* GaN, H_i–Si_Ga pair, N↑ − N↓ equivalent to 1 μB at q = +1 and 0 μB at q = 0: HSE06 (remark: one charge is never the lowest (negative U); the pair isn't bound at some charges; from an extrapolated curve; such barriers missed their lab check, and real ones can be far lower) classical h⁺ capture barrier (CCD curve crossing, q_initial = 0) 0.02 eV
* 4H-SiC [P63mc], Be on Si's site next to Mg on Si's site, on the quasi-cubic site of Si and the quasi-cubic site of Si, net spin 0 μB at charge -2 and 1 μB at charge -3, in a metastable form at charge -3: HSE06 (remark: the spin is unsure; the pair isn't bound at some charges; such barriers missed their lab check, and real ones can be far lower) height of the crossing point above the initial-state minimum in the configuration coordinate diagram, electron capture at q = -2 0.18 eV, activation barrier for capture of an electron at charge -2, Marcus model 0.57 eV
* monoclinic HfO2 [P21/c], V_O–N_O pair, at O sites with 3 Hf neighbors (average 2.08 Å) and 3 Hf neighbors (average 2.08 Å), spin moment 0 μB in the +3 charge state and 1 μB in the +2 charge state, with the +2 charge state in a metastable structure: HISS (remark: one charge is never the lowest (negative U); such barriers missed their lab check, and real ones can be far lower) height of the crossing point above the initial-state minimum in the configuration coordinate diagram, electron capture at q = +3 0.23 eV, activation barrier for capture of an electron at charge +3, Marcus model 0.17 eV
* monoclinic Ga2O3, point defect P_O, on O bonded to 4 Ga at 2.01 Å on average, magnetization 1 μB per cell at charge +4 and 0 μB per cell at charge +3: DD-r2SCAN (remark: it has rearranged away from the named sites; one charge is never the lowest (negative U); the same atoms are lower as another defect; an unsure charge correction; one vibration describes it poorly; such barriers missed their lab check, and real ones can be far lower) height of the crossing point above the initial-state minimum in the configuration coordinate diagram, electron capture at q = +4 0.82 eV, activation barrier for capture of an electron at charge +4, Marcus model 0.35 eV
* α-Al2O3, H_i–Hf_Al pair, net spin moment: 1 μB for charge -1, 0 μB for charge -2, metastable defect configuration for charge -1: HISS (remark: one vibration describes it poorly; such barriers missed their lab check, and real ones can be far lower) height of the crossing point above the initial-state minimum in the configuration coordinate diagram, electron capture at q = -1 0.07 eV, activation barrier for capture of an electron at charge -1, Marcus model 0.01 eV
* monoclinic ZrO2, point defect N_O, on O bonded to 3 Zr at 2.09 Å on average, magnetization 0 μB per cell at charge +5 and 1 μB per cell at charge +4: DD-r2SCAN (remark: it has rearranged away from the named sites; the host also self-traps holes; such barriers missed their lab check, and real ones can be far lower) classical h⁺ capture barrier (CCD curve crossing, q_initial = +4) 0.03 eV, Marcus barrier for valence-band hole capture by the +4 charge state 0.03 eV
* cubic In2O3, V_In–Zn_In pair, In sites: CN = 6 to O, d_avg = 2.18 Å, and CN = 6 to O, d_avg = 2.19 Å, M = 4 μB (q = +2), 3 μB (q = +1): r²SCAN (remark: the same atoms are lower as another defect; the spin is unsure; one charge would lose its carrier to a band; from an extrapolated curve; such barriers missed their lab check, and real ones can be far lower) height of the crossing point above the initial-state minimum in the configuration coordinate diagram, electron capture at q = +2 1.36 eV, activation barrier for capture of an electron at charge +2, Marcus model 1.71 eV